According to WC, orthorhombic RhIn2S4 (Imma) has an electronic DOS in a window of about ±0.4 eV centered on the Fermi energy of 0.254 states/eV per atom.

At the SOGGA level, a neutral N vacancy (next to 3 Nb and 3 Ta) in Ta2NbN3 (P63/mmc) (48-atom cell) shows an electronic DOS in a window of about ±0.4 eV centered on the Fermi energy of 0.309 states/eV per atom.